Simulation summary

Q: What does LAK on r2SCAN geometries give for an In atom (bonded to 6 O; 3.54 Å from the defect) at interstitial H (charge -1; as a hydroxyl; nearest metals Zn at 2.4 Å, Ga at 2.6 Å, In at 2.6 Å, In at 2.9 Å and Zn at 3.2 Å) in InGaZnO4 (amorphous) (remark: such values missed their lab check, which had only other elements; a learned potential made the glass; it may ionize in a larger cell; metals trap two of the electrons, and in HSE06 such forms are almost never as stable as charge +1; includes a lasting rearrangement of the glass)?
A: The QCC C_Q for In-115 is -154 MHz.